{"formula": "I-42d CuAlSe2(101) on I-42d CuInS2(101), fit 3", "xc": "r2SCAN+rVV10 with dielectric-dependent hybrid r2SCAN band edges", "remark": "this method missed its lab check", "valence offset (film less substrate) [eV]": -0.44, "conduction offset (film less substrate) [eV]": 0.97}